{"formula": "CuZn2", "sg": "C2/m", "xc": "DFT-r2SCAN", "average volume of copper atoms by Bader partitioning [Å3]": 12.8, "average volume of zinc atoms by Bader partitioning [Å3]": 13.0}
{"formula": "RbTlNiCl6", "sg": "P312", "xc": "DFT-HSE06", "theoretical band gap [eV]": 3.49}
{"formula": "BaIn3Ga", "sg": "I4mm", "xc": "DFT-r2SCAN", "barium 5d density of states at the Fermi energy per eV per barium atom": 0.16, "indium 5s density of states at the Fermi energy per eV per indium atom": 0.043, "indium 5p density of states at the Fermi energy per eV per indium atom": 0.15, "gallium 4s density of states at the Fermi energy per eV per gallium atom": 0.016, "gallium 4p density of states at the Fermi energy per eV per gallium atom": 0.17}
{"formula": "VMn3Pd12", "sg": "P4/mmm", "xc": "DFT-r2SCAN", "smallest palladium–palladium separation d_min [angstrom]": 2.72, "nearest-neighbour bond length d(V–Pd) [angstrom]": 2.72, "nearest-neighbour bond length d(Mn–Pd) [angstrom]": 2.74}
{"formula": "La8RuPd2C", "sg": "P2/m", "xc": "DFT-r2SCAN", "electron occupation of the 5d subshell per lanthanum atom": 2.0, "occupied La 5d band center relative to the Fermi level [eV]": -1.62, "electron occupation of the 4f subshell per lanthanum atom": 0.2, "occupied La 4f band center relative to the Fermi level [eV]": -1.81, "electron occupation of the 4d subshell per ruthenium atom": 7.4, "occupied Ru 4d band center relative to the Fermi level [eV]": -2.29}
{"formula": "potassium pentafluorotellurate(IV)", "sg": "Pbcm", "xc": "DFT-r2SCAN", "elastic stiffness constant C11 [GPa]": 24.1, "elastic stiffness constant C12 [GPa]": 9.8, "elastic stiffness constant C13 [GPa]": 13.9, "elastic stiffness constant C22 [GPa]": 19.9, "elastic stiffness constant C23 [GPa]": 10.5, "elastic stiffness constant C33 [GPa]": 30.3}
{"formula": "AgSn(SO4)2", "sg": "R-3", "xc": "DFT-r2SCAN", "pressure derivative of the band gap [meV/GPa]": 1.4, "theoretical ∂Eg/∂(ln V) [eV]": -0.06, "theoretical logarithmic volume derivative of the minimum direct bandgap [eV]": -0.16, "volume scaling exponent of the magnetic moment": 0.08, "bulk modulus −V(∂P/∂V) [GPa]": 41.5}
{"formula": "Ti4Pd2Pt3", "sg": "C2/m", "xc": "DFT-r2SCAN", "net magnetization [μ_B/atom]": 0.00}
{"formula": "NbW2", "sg": "I4/mmm", "xc": "DFT-r2SCAN", "niobium electric field gradient (Vzz) [×10²¹ V/m²]": 0.92, "η of the EFG at Nb": 0.00, "magnitude of e²qQ/h at the Nb site [MHz]": 7.09, "Nb NQR frequency ν_NQR (highest line) [MHz]": 1.18, "tungsten electric field gradient (Vzz) [×10²¹ V/m²]": -0.47, "η of the EFG at W": 0.00}
{"formula": "YSc2GaN", "sg": "P4/mmm", "xc": "DFT-r2SCAN", "E_form [eV per atom]": -1.21}
{"formula": "Ti3Pd2Al2", "sg": "R-3m", "xc": "DFT-r2SCAN", "volume [Å³/atom]": 15.8}
{"formula": "LaCu7O12", "sg": "Im-3", "xc": "DFT-r2SCAN", "G [GPa]": 95.6, "Young's modulus of elasticity [GPa]": 248, "negative ratio of transverse to axial strain": 0.30, "mass density [g/cm3]": 6.65, "bulk modulus −V(∂P/∂V) [GPa]": 202, "universal anisotropic index": 0.02}